Simulation summary

formula & symmetry & method & N(E) within ~0.2 eV of EF [states/eV per atom] \\
\hline
orthorhombic Ir2Sc3YMg4 & Amm2 & HSE06 & 0.309 \\